First-principles data

## Fe2Co3 [R-3m], (10-11) surface, 8.5 Å film
BEEF-vdW results
remark: not the ground state
net magnetization: 2.05 Bohr magnetons per atom

## β-SnB4O7, substitutional Zn impurity at the B site (site 1 of 2), 1 of 16 replaced
DD-r2SCANH results
remark: doubtful: a hybrid seldom loses a moment, so this one has probably kept a false state from its start
calculated largest gap near EF: 4.537 eV
calculated HOMO-LUMO energy gap ΔEHL: 0.000 eV
total spin moment ms of the cell: 0.000 Bohr magnetons
maximum site-projected spin moment: 0.000 Bohr magnetons

## Ge2Si2Ti5W (100) [Cmmm], 5.3 Å film
DFT-PBEsol results
surface energy: 2.01 J/m²

## CaS5Sn2 [P-1]
DFT-HSE06 results
calculated energy gap: 1.71 eV